First-principles data

transition-state theory on r2SCAN+rVV10 run on clean (111) surface of copper, reaction [C6H6N]* + HfCp2Me2 → Me* + [C6H6N]Hf(C5H5)2Me (HfCp2Me2 = bis(cyclopentadienyl)dimethylhafnium) at a full inhibitor layer of aniline (bound by aniline → C6H6N* + ½ H2; 5.4 per nm²), 1.48 nm² cell, gas at 10 Pa (remark: not checked against measurements; a higher saddle may lie on the way; a surface atom is drawn up, over an unknown barrier; an inhibitor lifts off the surface, over an unknown barrier; from a constrained structure, not a true saddle; includes a rearrangement of the surface; the top may be a constrained point on the way into the layer; with estimated vibrations) finished: log10 of the net rate per site in s⁻¹ at 150 °C, ignoring competing reactions = -22.8, log10 of the net rate per site in s⁻¹ at 250 °C, ignoring competing reactions = -18.8, log10 of the net rate per site in s⁻¹ at 350 °C, ignoring competing reactions = -16.1
transition-state theory on rev-vdW-DF2//r2SCAN+rVV10 run on pristine (100) surface of TiN, reaction Mo(CO)6 → Mo(CO)5* + CO* at a full inhibitor layer of benzotriazole (bound by benzotriazole → C6H4N3* + ½ H2; 5.0 per nm²), less one molecule per cell,, 1.78 nm² cell, gas at 10 Pa (remark: not checked against measurements; a higher saddle may lie on the way; a structure isn't fully relaxed; with estimated vibrations) finished: log10 of the net rate per site in s⁻¹ at 150 °C, ignoring competing reactions = -44.0, log10 of the net rate per site in s⁻¹ at 250 °C, ignoring competing reactions = -36.0, log10 of the net rate per site in s⁻¹ at 350 °C, ignoring competing reactions = -31.2